{"compound": "pristine TiN(100)", "system": "reaction [C5H7O2]* + Mo(CO)6 → [C5H7O2]Mo(CO)5* + CO at a full inhibitor layer of acetylacetone (enol) (bound by Hacac → C5H7O2* + ½ H2; 3.4 per nm²), 1.78 nm² cell, gas at 10 Pa", "method": "transition-state theory on optB88-vdW//r²SCAN+rVV10", "remark": "not checked against measurements; from a constrained structure, not a true saddle; its electronic state is in doubt; with estimated vibrations", "lg(k/s⁻¹) for the reaction starting from the adsorbed state, 250 °C": -29.2}
{"compound": "bare W(110)", "system": "reaction Hf(NMe2)4 → Hf(NMe2)3* + NMe2* (Hf(NMe2)4 = tetrakis(dimethylamido)hafnium) at a full inhibitor layer of diethyl disulfide (bound by Et2S2 → 2 C2H5S*; 2.7 per nm²), less one molecule per cell,, 1.48 nm² cell, gas at 10 Pa", "method": "transition-state theory on rev-vdW-DF2//r²SCAN+rVV10", "remark": "not checked against measurements; an unconfirmed saddle; the inhibitors move aside, over an unknown barrier; the reference layer relaxed to a lower form; with estimated vibrations", "lg(k/s⁻¹) for the reaction starting from the adsorbed state, 250 °C": 2.2}
{"compound": "amorphous HfO2 surface bearing 6.7 OH groups per nm²", "system": "reaction Hf(NMe2)4 → HfC8H24N4(H)* (in which the surface's O-H bond parts, with what it took from the surface in brackets; Hf(NMe2)4 = tetrakis(dimethylamido)hafnium) at a full inhibitor layer of (dimethylamino)dimethyl(3,3,3-trifluoropropyl)silane (bound by SiMe2(C2H4CF3)(NMe2) + H* → SiC5H10F3* + C2H7N; 1.7 per nm²), 1.19 nm² cell, gas at 10 Pa", "method": "transition-state theory on optB88-vdW//r²SCAN+rVV10", "remark": "not checked against measurements; one patch of a glass that a learned potential made; with estimated vibrations", "lg(k/s⁻¹) for the reaction starting from the adsorbed state, 250 °C": 3.4}
{"compound": "clean Ru(0001)", "system": "reaction [C4H9S]* + Ru(acac)3 → acac* + [C4H9S]Ru(acac)2 (Ru(acac)3 = tris(acetylacetonato)ruthenium) at a full inhibitor layer of butanethiol (bound by BuSH → C4H9S* + ½ H2; 5.7 per nm²), less one molecule per cell,, 1.57 nm² cell, gas at 10 Pa", "method": "transition-state theory on rev-vdW-DF2//r²SCAN+rVV10", "remark": "not checked against measurements; a structure isn't fully relaxed; a surface atom is drawn up, over an unknown barrier; from a constrained structure, not a true saddle; with estimated vibrations", "lg(k/s⁻¹) for the reaction starting from the adsorbed state, 250 °C": -54.8}
{"compound": "amorphous SiO2 surface bearing 4.1 OH groups per nm²", "system": "reaction O-H* + HfCp(NMe2)3 → O-Hf(C5H5)(NMe2)2* + HNMe2 (HfCp(NMe2)3 = (cyclopentadienyl)tris(dimethylamido)hafnium) at a full inhibitor layer of (dimethylamino)dimethyl(octyl)silane (bound by SiMe2(nOct)(NMe2) + H* → SiC10H23* + C2H7N; 2.8 per nm²), 1.45 nm² cell, gas at 10 Pa", "method": "transition-state theory on optB88-vdW//r²SCAN+rVV10", "remark": "not checked against measurements; from a constrained structure, not a true saddle; one patch of a glass that a learned potential made; the slab has a lower form; with estimated vibrations", "lg(k/s⁻¹) for the reaction starting from the adsorbed state, 250 °C": -38.5}
{"compound": "wurtzite-type CoO(0001) surface with a bridging OH coverage of 5.7 nm⁻² (model of the native oxide of Co)", "system": "reaction O-H* + Hf(NO3)4 → O-Hf(NO3)3* + HNO3, 1.40 nm² cell, gas at 10 Pa", "method": "transition-state theory on optB88-vdW//r²SCAN+rVV10", "remark": "r2SCAN+rVV10 missed its lab check on sticking probabilities; a lower path may exist; includes a rearrangement of the surface; the adsorbed molecule has a nearly broken bond; this method nearly closes the oxide's gap; with estimated vibrations", "lg(k/s⁻¹) for the reaction starting from the adsorbed state, 250 °C": -0.5}
{"compound": "clean Mo(110)", "system": "reaction [C8H17O3P]H* + MoO2Cl2 → [C8H17O3P]MoOCl2(OH)* at a full inhibitor layer of octylphosphonic acid (bound by OctPO3H2 → PC8H18O3* + ½ H2; 5.9 per nm²), less one molecule per cell,, 1.54 nm² cell, gas at 10 Pa", "method": "transition-state theory on rev-vdW-DF2//r²SCAN+rVV10", "remark": "not checked against measurements; an unconfirmed saddle; other bonds change too; the reference layer relaxed to a lower form; with estimated vibrations", "lg(k/s⁻¹) for the reaction starting from the adsorbed state, 400 °C": 3.4}
{"compound": "β-Si3N4(0001) surface terminated with 6.0 Si-H and 6.0 NH groups per nm²", "system": "reaction MoF6 → MoF5* + F* (opening one of the surface's Si-N bonds), 1.50 nm² cell, gas at 10 Pa", "method": "transition-state theory on optB88-vdW//r²SCAN+rVV10", "remark": "r2SCAN+rVV10 missed its lab check on sticking probabilities; includes a rearrangement of the surface; the adsorbed molecule has a nearly broken bond; the path was followed in a higher electronic state; with estimated vibrations", "lg(k/s⁻¹) for the reaction starting from the adsorbed state, 250 °C": -15.0}